First-principles data

crystal	symmetry	system	method	remark	result
YBaCuRuO<sub>5</sub>	P4mm	+0.8% biaxial strain in the (001) plane	DFT (PBEsol)	doubtful	magnetic moment 0.1 μB/atom
SnSi<sub>5</sub>Ge<sub>6</sub>	Pm	+1.6% uniaxial strain along [100]	DFT (PBE)	-	volume 23 Å³/atom
Hf2CN	P2/m	-	r2SCAN meta-GGA	-	formation energy -1.7 eV/atom
ScIn2AlO6	Cm	+0.5% uniaxial strain along [100]	DFT (PBE)	-	electron effective mass 0.31 m_e
SiGe	Cm	-	r2SCAN meta-GGA	-	formation energy 0.0 eV/atom
La2NbVO8	I-4	-	SevenNet-0 (machine-learned potential)	-	volume 14 Å³/atom
BaScIr<sub>6</sub>Si<sub>4</sub>	P6/mmm	-	r2SCAN meta-GGA	doubtful: it includes the strain energy of another functional's geometry	formation energy -0.7 eV/atom
Ir<sub>4</sub>SiGe<sub>3</sub>	Pm	-	DFT (PBEsol)	-	formation energy -0.4 eV/atom